DFT results

| Crystal | Symmetry | Case | Functional | Remark | Surface energy [J/m2] | experiment |
|---|---|---|---|---|---|---|
| InBP2 | P3m1 | (11-20) surface, 5.4 Å film | LDA | doubtful: it includes the strain energy of another functional's geometry | 0.47 | - |
| r-Al2Ti(001) surface | - | 18.1 Å thick film | PBE | doubtful: it includes the strain energy of another functional's geometry | 1.58 | - |
| Ca2SrF6(100) surface | I4/mmm, no. 139 | 7.8 Å thick film | LDA | doubtful: it includes the strain energy of another functional's geometry | 0.73 | - |
| AlGa4P4As(11-20) surface | R3m, no. 160 | 3.9 Å thick film | WC | doubtful: it includes the strain energy of another functional's geometry | 0.70 | - |
| PtSeTe(11-20) surface | P3m1, no. 156 | 5.9 Å thick film | PBE | - | 0.67 | - |
| AlGaInP3(010) surface | Cm, no. 8 | 3.9 Å thick film | PBE | doubtful: it includes the strain energy of another functional's geometry | 0.58 | - |
| Ga2SbBi | I-42d | (110) surface, 6.7 Å film | PET-MAD-S 1.6+D3(BJ) (machine-learned potential) | - | 0.61 | - |
| rocksalt LiH(110) surface | - | 9.9 Å thick film | LAK | doubtful: it includes the strain energy of another functional's geometry | 0.77 | - |
| Hg3CdMgS5(100) surface | Imm2, no. 44 | 6.2 Å thick film | PBE | doubtful: it includes the strain energy of another functional's geometry | 0.31 | - |
| NaBiS2 | R-3m | (11-20) surface, 12.2 Å film | PBE | - | 0.40 | - |
| GaCuPtAs(11-20) surface | P3m1, no. 156 | 3.8 Å thick film | PBEsol | - | 0.97 | - |
| MgHgZnTe3 | Imm2 | (100) surface, 6.7 Å film | PBE | doubtful: it includes the strain energy of another functional's geometry | 0.27 | - |
| ilmenite TiCoO3(0001) surface | - | 4.7 Å thick film | rigid-ion Morse (force field) | doubtful | 0.94 | - |
| PdNi2 | I4/mmm | (101) surface, 12.9 Å film | MEAM (force field) | - | 1.81 | - |
| W2NbTaO8(010) surface | Cmm2, no. 35 | 3.5 Å thick film | PBEsol | - | 1.28 | - |
| Mo2W(010) surface | Fmmm, no. 69 | 6.7 Å thick film | EAM (force field) | - | 2.31 | - |
| Sn2F3I | Cmcm | (110) surface, 12.2 Å film | PBEsol+D3 | - | 0.35 | - |
| Mg2SSe | R3m | (11-20) surface, 4.1 Å film | r2SCAN | doubtful: it includes the strain energy of another functional's geometry | 0.50 | - |
| MgCdZnO3 | P3m1 | (11-20) surface, 6.2 Å film | MACE-MPA-0 (machine-learned potential) | - | 1.24 | - |
| zincblende GaP(110) surface | - | 9.7 Å thick film | MS2 | doubtful: it includes the strain energy of another functional's geometry | 0.89 | surface energy = 1.9 J/m² (zinc-blende, (110) face) |
| CoFe | P-6m2 | (11-20) surface, 7.4 Å film | EAM (force field) | - | 2.02 | - |
| delafossite LaCuO2 | R-3m | (11-20) surface, 5.7 Å film | SevenNet-l3i5 (machine-learned potential) | - | 0.77 | - |
| NbTiO4(100) surface | P-421m, no. 113 | 7.0 Å thick film | LDA | - | 1.12 | - |
| LaNiSi | I41md | (110) surface, 7.3 Å film | PET-OMat-S (machine-learned potential) | - | 1.06 | - |
| beta-Si3N4(0001) surface | P63/m, no. 176 | 7.2 Å thick film | RPBE | doubtful: it includes the strain energy of another functional's geometry | 2.54 | Si3N4 (phase not stated): mean surface energy = 1.8 J/m² (clean powder) |
| In2SiS(11-20) surface | R3m, no. 160 | 8.5 Å thick film | PET-OMAD-S (machine-learned potential) | - | 0.42 | - |
| LaIr2As2 | P4/nmm | (100) surface, 8.7 Å film | PW91 | doubtful: it includes the strain energy of another functional's geometry | 0.91 | - |
| MoP | P-6m2 | (11-20) surface, 9.7 Å film | PBEsol | doubtful: it includes the strain energy of another functional's geometry | 2.71 | - |
| LiF | Fm-3m | (110) surface, 7.2 Å film | r2SCAN | - | 0.94 | LiF (Fm-3m): surface energy = 0.34 J/m² (experimental) |
| Cd2Hg2S3Se | P3m1 | (11-20) surface, 10.7 Å film | PBE | - | 0.19 | - |
| L12 ZnPt3(111) surface | - | 8.9 Å thick film | PBE | doubtful: it includes the strain energy of another functional's geometry | 1.27 | - |
| WGeSi | I4mm | (100) surface, 8.1 Å film | SevenNet-0 (machine-learned potential) | - | 1.45 | - |